With HISS+SOC, we obtain for Cd2ZnSSe2 [Imm2] a theoretical min. direct gap of 2.131 eV. Calculations on ordered MgS0.5Se0.5 [R-3m] (-3% biaxial strain in the (0001) plane, other dimensions held) with BEEF-vdW yield a theoretical min. direct gap of 2.899 eV. With HISS, we obtain for Sn4ZrS5Se5 [P3m1] a theoretical min. direct gap of 1.845 eV. In the lab, unstrained As2Se3 (phase not stated) shows a smallest direct gap of 2.2 eV (single crystal, optical absorption and photoconduction). Calculations on monoclinic As2Se3 [P21/c] (-3% uniaxial strain along [001], other dimensions held) with DSH yield a theoretical min. direct gap of 2.332 eV. Calculations on ordered Sc0.25Ga0.5Al0.25N [Amm2] (+1.5% uniaxial strain along [100], other dimensions held) with DD-RSH-CAM yield a theoretical min. direct gap of 4.125 eV. Calculations on CdZn2Te3 [Cc] (+0.75% biaxial strain in the (001) plane) with GLLB-SC yield a theoretical min. direct gap of 1.561 eV. With optB88-vdW, we obtain for calcium magnesium dioxide (CaMgO2) [P4/nmm] a theoretical min. direct gap of 3.138 eV. Calculations on RbTlInNbTe4 [I222] with HSE06 yield a theoretical min. direct gap of 1.689 eV. Experimentally, Bi2S3 (Pnma) has a smallest direct gap of 1.7 eV (electrodeposited film). Calculations on bismuthinite (Bi2S3) [Pnma] with DD-RSH-CAM yield a theoretical min. direct gap of 2.154 eV. With evGW@r2SCAN, we obtain for Cu3AgCl4 [I-42m] a theoretical min. direct gap of 2.212 eV. With HSE06, we obtain for Cu2InGaSe2Te2 [C2] (-1.5% biaxial strain in the (001) plane) a theoretical min. direct gap of 0.991 eV, an E_strain of 3.831 meV/atom and a half-trace of the in-plane stress tensor (compression negative) of -1.575 GPa. With mBJ, we obtain for Na2AgBi [Cmcm] a theoretical min. direct gap of 1.369 eV.